Computed values

MS-B86bl predicts that an As substitutional on Ge (site 2 of 3) in Ca<sub>2</sub>Ge<sub>4</sub>Pt<sub>3</sub>Zr (space group P-4m2) (25% As-doped) has a DOS within ~0.4 eV of E<sub>F</sub> of 0.415 states/eV per atom.
hybrid DFT (HSE06) predicts that a Hf substitutional on Ta in CoSiTa (space group Pnma) (1 out of 8) has a DOS within ~0.4 eV of E<sub>F</sub> of 0.237 states/eV per atom.
DFT-PBEsol gives Pt<sub>12</sub>Sc<sub>3</sub>Ta (space group P4/mmm) a DOS within ~0.4 eV of E<sub>F</sub> of 0.436 states/eV per atom.
DFT (r2SCAN) gives Al<sub>3</sub>Ca<sub>2</sub>Ir<sub>2</sub> (space group C2/m) a DOS within ~0.4 eV of E<sub>F</sub> of 0.442 states/eV per atom.
DFT (LDA) predicts that an In substitutional on Sc in ScSnTe (space group P4/nmm) (1 out of 8) has a DOS within ~0.4 eV of E<sub>F</sub> of 0.557 states/eV per atom.
DFT (LDA) gives I<sub>6</sub>Na<sub>2</sub>Tc (space group R-3) a DOS within ~0.4 eV of E<sub>F</sub> of 0.835 states/eV per atom.
r²SCAN-L predicts that LaP<sub>2</sub>Y (space group R-3m) has a DOS within ~0.4 eV of E<sub>F</sub> of 0.101 states/eV per atom.
DFT (r2SCAN) gives neutral Pt on the Ag site in AgAl<sub>3</sub>CuPt (space group Pmm2) (periodic cell with 24 atoms) a DOS within ~0.4 eV of E<sub>F</sub> of 0.378 states/eV per atom.
DFT (r2SCAN) predicts that neutral Ag on the Te site (site 2 of 2) in Ag<sub>5</sub>BiTe<sub>6</sub> (space group C2/m) (periodic cell with 36 atoms) has a DOS within ~0.4 eV of E<sub>F</sub> of 0.468 states/eV per atom.
DFT (r2SCAN) gives a Cd substitutional on Al (site 1 of 4) in Al<sub>4</sub>Mo<sub>3</sub>N<sub>4</sub>Ti<sub>5</sub> (space group P3m1) (8.33% Cd-doped) a DOS within ~0.4 eV of E<sub>F</sub> of 0.548 states/eV per atom.
optPBE-vdW gives BaCaCu<sub>2</sub>Si<sub>2</sub> (space group P-3m1) a DOS within ~0.4 eV of E<sub>F</sub> of 0.601 states/eV per atom.
r²SCAN+rVV10 gives Sn substituting for Ag in hcp Ag (space group P63/mmc) (1 in 36) (remark: doubtful) a DOS within ~0.4 eV of E<sub>F</sub> of 0.251 states/eV per atom.